DFT results

Crystal & Space group & System & Method & Bulk modulus B_0 [GPa] \\
\hline
tetragonal Y₆Al₃O₂ & #139 & constrained to the Y₆In₃O₂ lattice & DFT-r2SCAN & 56 \\